{"compound": "F2Mg", "space_group": "Fd-3m, No. 227", "method": "HSE", "calculated bandgap energy [eV]": 8.6, "experimental value": "F2Mg (P42/mnm): optical gap = 11.8 eV (single crystal, approximate one-photon absorption edge)"}
{"compound": "As2BeGaLi", "space_group": "P-4m2, No. 115", "method": "r²SCAN", "donor level depth EC − ED (hydrogenic model) [meV]": 18.0, "orbit radius of a donor electron in the hydrogenic model [Å]": 29.5, "ε_static (point-charge screening)": 13.5}